DFT results

formula	case	functional	mean bond length ⟨d(Hf–O)⟩ [Å]	mean bond length ⟨d(Hf–N)⟩ [Å]	mean bridged Hf-Hf distance [Å]	shortest intermolecular hydrogen–hydrogen contact distance [Å]	closest approach of carbon and hydrogen atoms in different molecules [Å]	shortest intermolecular carbon–carbon contact distance [Å]
solid Hf2(dmap)2(OiPr)6	hypothetical P-1 molecular crystal with the packing of its Zr counterpart, primitive cell with Z = 2, disorder represented by an ordered model	rev-vdW-DF2	2.090	2.510	3.256	2.06	2.88	3.65